compound & space group & case & functional & E_vac − E_CBM [eV] \\
\hline
Si2CGe(100) slab & C2, No. 5 & 17.2 Å thick layer & HSE06 hybrid DFT & 4.48 \\
BiCoO3 & Pnma & (100) surface, 10.9 Å film & r2SCAN meta-GGA & 4.56 \\
Cd4HgS4Se(010) slab & Imm2, No. 44 & 8.3 Å thick layer & HSE06 hybrid DFT & 4.15 \\
Sr2PtNiO6(11-20) slab & R-3, No. 148 & 5.6 Å thick layer & r2SCAN meta-GGA & 4.89 \\